formula  symmetry  system  functional  remark  result
In2PSb  R3m  [1-100], [11-20] shear strain component = +3%  PBEsol  -  mean distance to the nearest neighbour 2.634 Å; shortest distance from P to its first shell of neighbours 2.537 Å; longest distance from P to its first shell of neighbours 2.649 Å
IrWO5  Amm2  ε = +2% along [010], all other strain components zero  r2SCAN  -  mean distance to the nearest neighbour 1.896 Å; shortest distance from O to its first shell of neighbours 1.784 Å; longest distance from O to its first shell of neighbours 2.074 Å
Bi4AsO4Br  C2/m  -3% biaxial strain in (001), no Poisson relaxation  PBE  -  mean distance to the nearest neighbour 2.422 Å; shortest distance from Bi to its first shell of neighbours 2.236 Å; longest distance from Bi to its first shell of neighbours 2.391 Å
CsCl-type AuLi  -  -  PBEsol  doubtful  mean distance to the nearest neighbour 2.672 Å; mean distance from the Au site to its 8 nearest neighbours 2.672 Å